First-principles data

[SOGGA] BaCaF2 (R-3m), (10-10) surface, 5.0 Å film (remark: doubtful): work function Φ = 2.59 eV
[PET-OMAD-S (machine-learned potential)] ordered Sc2S0.5Te2.5 (C2/m, monoclinic) (remark: without LO-TO splitting): highest optical phonon frequency at Γ = 271 cm-1